Calculated properties

With DFT-r2SCAN, we obtain for tetragonal Sr2Cu3AgSn4 (P-4m2, #115) an electron occupation of the 3d subshell per copper atom of 9.8, a Cu 3d-band center vs. E_F (occupied states) of -3.12 eV, an electron occupation of the 4d subshell per silver atom of 9.8, an Ag 4d-band center vs. E_F (occupied states) of -5.27 eV, an electron occupation of the 5s subshell per tin atom of 1.6 and a Sn 5s-band center vs. E_F (occupied states) of -7.34 eV.